Simulation summary

| formula | symmetry | case | functional | remark | result |
|---|---|---|---|---|---|
| α-cristobalite SiO2(101) with 4.9 single silanols per nm² | - | band of the O-H stretch of OH bonded to Hf and Si (one mode per cell) at the reacting site after the step Hf-O-H* + ZnEt2 → Hf-O-ZnEt* + C2H6 (earlier: HfCl4 binds at O-H and loses Cl as HCl, then H2O replaces the grafted group's Cl with OH, releasing HCl (three times)), 1.6 nm² cell | rev-vdW-DF2 | such values missed their lab check in r2SCAN+rVV10; the product may have lower forms | harmonic normal-mode frequency 3557 cm^-1 |
| amorphous InGaZnO4 surface model (OH coverage = 6.9 nm⁻²) | - | band of the symmetric C-H stretch of CH3 bonded to Sn (3 modes per cell) at the reacting site before the step O-SnMe3* + H2O → O-SnMe2(OH)* + CH4 (earlier: SnMe4 binds at O-H and loses Me as CH4), 1.2 nm² surface cell | rev-vdW-DF2 | such values missed their lab check in r2SCAN+rVV10; one small patch, and a learned potential made the glass | intensity-weighted mean harmonic frequency 2946 cm^-1 |
| β-Si3N4(0001) with 6.0 NH2/nm² and 6.0 NH/nm² | - | band of the symmetric N-H stretch of NH2 bonded to Si (one mode per cell) at the reacting site after the step N-H* + HfCl4 → N-HfCl3* + HCl, 1.5 nm² surface cell | rev-vdW-DF2 | such values missed their lab check in r2SCAN+rVV10; the product may have lower forms | harmonic normal-mode frequency 3437 cm^-1 |
| bare Ru(0001) | - | band of the in-plane vibration of H bonded to three Ru (the 2nd highest in wavenumber of 3 such; one mode per cell) at the reacting site after the step SiH2Cl* → SiH2* + Cl* (earlier: SiH2Cl2 dissociates at its bond to Cl), 1.0 nm² cell | rev-vdW-DF2 | such values missed their lab check in r2SCAN+rVV10; two H had left the Si atom beforehand, which the equation doesn't show; the product may have lower forms | harmonic normal-mode frequency 826 cm^-1 |
| sphalerite zinc(II) selenide | - | H_i-Li_Zn complex, charge 0, C3v symmetry, local vibrational mode: the 3rd highest of 3, a bend or wag of H across its bond to Se, 2-fold degenerate | DFT-r2SCAN | the cell may be too small; less sure, as it changed much with one k-point | mode frequency (harmonic) 401 cm^-1; harmonic LVM frequency ω after D-for-H substitution at the defect 298 cm^-1; harmonic vibrational wavenumber after ⁷Li → ⁶Li substitution of the defect Li atom 402 cm^-1 |
| elemental silicon-I | - | F_i-S_Si complex, charge 0, C1 but nearly Cs symmetry, local vibrational mode: the only one, mainly a stretch of Si-F | RPBE at r2SCAN's lattice | - | harmonic mode frequency ω (64-site supercell, Brillouin zone sampled at one point) 757 cm^-1 |
| α-SnO | P4/nmm | F on O's site next to interstitial H, charge 0, C2 but nearly C2v symmetry, local vibrational mode: the 2nd highest of 3 | HSE06 at r2SCAN's lattice | - | mode frequency (harmonic) 775 cm^-1 |
| bare Ir(111) | - | band of the wag of NH2 bonded to two Ir (the lower in wavenumber of 2 such; one mode per cell) at the reacting site after the step N2H4 → NH2* + NH2* (N2H4 dissociates at its N-N bond), 1.0 nm² cell | rev-vdW-DF2 | such values missed their lab check in r2SCAN+rVV10; the product may have lower forms | harmonic normal-mode frequency 789 cm^-1 |